Simulation summary

We ran HSE06 on Be2Al2CSeS2 (P-4m2) and found that its theoretical electronic band gap is 2.14 eV.

When Li2Ga3AlAs2Te4 (Cm) is calculated with DD-r²SCANH with spin-orbit coupling, the theoretical electronic band gap is 1.59 eV.

We ran r²SCAN on indium(II) oxide (InO) (Pnnm, orthorhombic) and found that its theoretical electronic band gap is 1.49 eV.

We ran r²SCAN on MnAu7 (Fm-3m, cubic) and found that its theoretical electronic band gap is 0.00 eV.

We ran r²SCAN on GeSi11C12 (Pm, monoclinic) and found that its theoretical electronic band gap is 2.60 eV.

We ran HSE06 on Be7SnTe8 (P3m1, trigonal) and found that its theoretical electronic band gap is 1.01 eV.

We ran HSE06 on HfGeBr3Cl3 (R3, rhombohedral) and found that its theoretical electronic band gap is 3.83 eV.

When Eu2AgInAs2H2 (P-4m2, tetragonal) is calculated with r²SCAN, the theoretical electronic band gap is 0.00 eV.

When Ba3GaN3 (P21/c, monoclinic) is calculated with HSEsol, the theoretical electronic band gap is 2.35 eV.

When AlTe (P63/mmc) is calculated with HSE06+D3, the theoretical electronic band gap is 1.12 eV.

We ran r²SCAN on PdPt2Ga6 (P-3m1, trigonal) and found that its theoretical electronic band gap is 0.00 eV.

We ran HSE06 on VWReS6 (P63/m) and found that its theoretical electronic band gap is 1.32 eV.

When LaSiP2F (Pca21, orthorhombic) is calculated with HSE06, the theoretical electronic band gap is 1.24 eV.

When Zr6TeS17 (Pm, monoclinic) is calculated with TASK, the theoretical electronic band gap is 0.69 eV.

We ran DD-r²SCANH with spin-orbit coupling on MgAl3GeN5 (Pmn21) and found that its theoretical electronic band gap is 5.85 eV.

When Be4P2S (I-4m2, tetragonal) is calculated with r²SCAN+rVV10, the theoretical electronic band gap is 1.35 eV.

When Cs3NaCuSiAs3 (P-6, hexagonal) is calculated with HSE06, the theoretical electronic band gap is 1.17 eV.

We ran DD-r²SCANH on CaScB3O7 (Cmm2) and found that its theoretical electronic band gap is 7.99 eV.

When barium diiodide (BaI2) (Fm-3m, cubic) is calculated with G0W0 with spin-orbit coupling, the theoretical electronic band gap is 5.68 eV.

We ran r²SCAN+U on Li2CrO3 (Fddd, orthorhombic) and found that its theoretical electronic band gap is 0.56 eV.

When TaW2Re (Fm-3m, cubic) is calculated with HSE06, the theoretical electronic band gap is 0.00 eV.

When wurtzite ZnS (P63mc) is calculated with DD-r²SCANH with spin-orbit coupling, the theoretical electronic band gap is 4.06 eV. As measured, it has a band gap of 3.91 eV (2H, 2 K, gap at Gamma).

We ran HSE06 on LuCu2InTe4 (I-4, tetragonal) and found that its theoretical electronic band gap is 1.62 eV.

When Li2CuSb (P63/mmc, hexagonal) is calculated with HSE06, the theoretical electronic band gap is 0.00 eV.